compound & space group & method & electronic permittivity by r2SCAN & experiment \\
\hline
Th3Sb2F6 & P-62m & r²SCAN & 7.99 & - \\
Ba3O5Ti & P4/ncc & r²SCAN & 3.84 & - \\
Al14As3P11 & P3 & r²SCAN & 7.56 & - \\
Al2SSe & R3m & r²SCAN & 5.34 & - \\
AlO3Sc perovskite & Pnma & r²SCAN & 4.10 & - \\
zircon-type O4SiZr & - & r²SCAN & 3.88 & electronic permittivity 3.84 (zircon, above 10^12 Hz) \\
BeGa2Se4 & Pmn21 & r²SCAN & 6.61 & - \\
Br4Li2Mg & Fmmm & r²SCAN & 3.28 & - \\
Cs2PdTe2 & Immm & r²SCAN & 6.55 & - \\
GeS2 & I-42d & r²SCAN & 5.32 & - \\
BeGa2GeN4 & Pmn21 & r²SCAN & 5.15 & - \\
AlO3Rh & R3c & r²SCAN & 6.96 & - \\